First-principles data

zirconium oxide Zr3O (P6322, No. 182), Pd-for-Zr substitution, 1 out of 18 | PET-OMat-S (machine-learned potential) | substitution energy: 0.45 eV